With r2SCAN, we obtain for BiRh2Ti2As [No. 115] a mean electron mass of 0.72 electron masses. With LDA, we obtain for GaAlCu2Se2Te2 [No. 5] a mean electron mass of 0.06 electron masses.